C (Fd-3m, cubic), Sb at a substitutional site (SbC), charge +1, no free-carrier scattering, 1e20 defects/cm³ / PBEsol (partly with r2SCAN force constants) + T-matrix and Boltzmann transport (remark: the same calculation in r2SCAN missed its lab check on dopants that give free carriers; from a small supercell, whose images affect the defect strongly) / lattice thermal conductivity at 300 K (with only the defect's mass change): 526 W/(m K) / lattice thermal conductivity at 300 K (with only the defect's force-constant change): 925 W/(m K)